Compound & Symmetry & System & Method & Remark & γ$_{surf}$ [J m⁻²] \\
\hline
Zn$_{5}$Pd$_{4}$Hf & No. 123 & (110) slab, 8.7-Å-thick slab & DFT-HSE06 & doubtful: it includes the strain energy of another functional's geometry & 1.3 \\
CsCNSe & No. 62 & (010) slab, 6.3-Å-thick slab & WC & doubtful: it includes the strain energy of another functional's geometry & 0.1 \\
Y2Rh3Si & P63/mmc & (10-10) surface, 9.5 Å film & DFT-r2SCAN & - & 1.7 \\
Sn$_{3}$Se$_{4}$ & No. 12 & (110) slab, 3.8-Å-thick slab & r2SCAN+D3(BJ)-ATM & - & 0.4 \\